Simulation summary

r²SCAN gives Ti2Co3Zn (P4/mmm) a magnitude of CQ(Zn) of 6.90 MHz and a highest-frequency Zn NQR line of 2.07 MHz. r²SCAN+rVV10 gives Cs3K3CaI8 (R-3m) a magnitude of CQ(K) of 0.950 MHz, a highest-frequency K NQR line of 0.486 MHz, a main component Vzz of the EFG tensor at Ca of 0.191 ×10²¹ V/m², an asymmetry parameter of the electric field gradient at Ca of 0.00, a magnitude of CQ(Ca) of 0.189 MHz and a highest-frequency Ca NQR line of 0.040 MHz. r²SCAN predicts that Ti3Co4Ge2Si2 (Immm) has a magnitude of CQ(Ge) of 36.9 MHz, a highest-frequency Ge NQR line of 5.73 MHz, a main component Vzz of the EFG tensor at Si of -2.44 ×10²¹ V/m² and an asymmetry parameter of the electric field gradient at Si of 0.77. r²SCAN+rVV10 gives Cs2K5O2Br3 (I4/mmm) a magnitude of CQ(O) of 0.288 MHz and a highest-frequency O NQR line of 0.086 MHz. r²SCAN predicts that Ba2Ru2P2N (C2/m) has a magnitude of CQ(Ru) of 25.0 MHz, a highest-frequency Ru NQR line of 7.14 MHz, a main component Vzz of the EFG tensor at P of -2.99 ×10²¹ V/m², an asymmetry parameter of the electric field gradient at P of 0.32, a main component Vzz of the EFG tensor at N of 1.67 ×10²¹ V/m² and an asymmetry parameter of the electric field gradient at N of 0.53. r²SCAN+U+rVV10 predicts that KLi2MnBr6 (P-1) has a magnitude of CQ(Li) of 0.064 MHz, a highest-frequency Li NQR line of 0.032 MHz, a main component Vzz of the EFG tensor at Mn of -2.66 ×10²¹ V/m², an asymmetry parameter of the electric field gradient at Mn of 0.10, a magnitude of CQ(Mn) of 21.2 MHz and a highest-frequency Mn NQR line of 6.36 MHz. r²SCAN+rVV10 gives Na3MnSn3Se8 (R-3m) a magnitude of CQ(Mn) of 3.85 MHz, a highest-frequency Mn NQR line of 1.12 MHz, a main component Vzz of the EFG tensor at Sn of 6.32 ×10²¹ V/m² and an asymmetry parameter of the electric field gradient at Sn of 0.04. r²SCAN+rVV10 predicts that C10H6Br4Cl2CuN2 (C2/c) has a magnitude of CQ(N) of 2.51 MHz, a highest-frequency N NQR line of 2.04 MHz, a main component Vzz of the EFG tensor at Cl of 12.8 ×10²¹ V/m², an asymmetry parameter of the electric field gradient at Cl of 0.28, a magnitude of CQ(Cl) of 25.4 MHz and a highest-frequency Cl NQR line of 12.9 MHz. r²SCAN gives Cs2LiNd(BO3)2 (Pbcm) a magnitude of CQ(Li) of 0.112 MHz and a highest-frequency Li NQR line of 0.059 MHz. r²SCAN+rVV10 gives BaLuCuSe3 (Cmcm) a magnitude of CQ(Lu) of 231 MHz, a highest-frequency Lu NQR line of 49.1 MHz, a main component Vzz of the EFG tensor at Cu of -0.93 ×10²¹ V/m², an asymmetry parameter of the electric field gradient at Cu of 0.80, a magnitude of CQ(Cu) of 4.96 MHz and a highest-frequency Cu NQR line of 2.73 MHz. r²SCAN+rVV10 predicts that K2BaSnTe4 (I-42m) has a magnitude of CQ(Ba) of 47.7 MHz, a highest-frequency Ba NQR line of 23.9 MHz, a main component Vzz of the EFG tensor at Sn of 0.41 ×10²¹ V/m², an asymmetry parameter of the electric field gradient at Sn of 0.00, a main component Vzz of the EFG tensor at Te of 54.6 ×10²¹ V/m² and an asymmetry parameter of the electric field gradient at Te of 0.16. r²SCAN gives CaLuCuSeS2 (Cmcm) a magnitude of CQ(Lu) of 699 MHz, a highest-frequency Lu NQR line of 148 MHz, a main component Vzz of the EFG tensor at Cu of 2.47 ×10²¹ V/m², an asymmetry parameter of the electric field gradient at Cu of 0.45, a magnitude of CQ(Cu) of 13.2 MHz and a highest-frequency Cu NQR line of 6.80 MHz. r²SCAN predicts that V3Ni2N (P4132) has a magnitude of CQ(Ni) of 1.38 MHz, a highest-frequency Ni NQR line of 0.695 MHz, a main component Vzz of the EFG tensor at N of -0.34 ×10²¹ V/m², an asymmetry parameter of the electric field gradient at N of 0.01, a magnitude of CQ(N) of 0.167 MHz and a highest-frequency N NQR line of 0.125 MHz. r²SCAN+U predicts that Cs2Mn(CO3)2 (R-3m) has a magnitude of CQ(O) of 8.34 MHz and a highest-frequency O NQR line of 2.23 MHz. r²SCAN predicts that SrCaPt2Sn4 (Amm2) has a magnitude of CQ(Ca) of 1.98 MHz and a highest-frequency Ca NQR line of 0.397 MHz. r²SCAN+U gives La2NiSnO6 (P21/c) a magnitude of CQ(Ni) of 0.679 MHz, a highest-frequency Ni NQR line of 0.364 MHz, a main component Vzz of the EFG tensor at Sn of -1.32 ×10²¹ V/m² and an asymmetry parameter of the electric field gradient at Sn of 0.88.